Computed values

## rutile TiO2 with 1 Sc for Ti and 1 interstitial Li in 16 formula units, lowest arrangement found, stress-free, space group P1, the ideal rutile cell's axes a ≤ b
DFT-LDA results
remark: the same calculation in r2SCAN+rVV10 missed its lab check; the rutile cell can't hold a distortion that may lower it; undoped rutile TiO2 comes out much too soft
soft TO mode frequency for E ∥ a: 126 cm-1
soft-mode frequency (E ∥ b): 126 cm-1
ω$_{soft}$ (E ∥ c): 146 cm-1
proportion of the ionic dielectric response along a arising from the soft phonon: 0.10
Δε$_{soft}$/ε$_{ion}$ along b: 0.16
fraction of the c-axis ionic permittivity due to the soft mode: 0.31

## a-Ga-Zn-O (cation ratio Ga:Zn = 1:5), O atom (bonded to 2 Ga and 1 Zn; 3.69 Å from the defect) at interstitial H (charge -1; as H on metal; nearest metals Zn at 1.8 Å, Zn at 1.8 Å, Zn at 2.6 Å, Zn at 2.8 Å and Zn at 2.8 Å)
LAK on r²SCAN geometries results
remark: such values missed their lab check; a learned potential made the glass; usually not the lowest form at this charge; the sign means little, as η is near 1
¹⁷O NMR quadrupolar coupling parameter C_Q: 4.83 MHz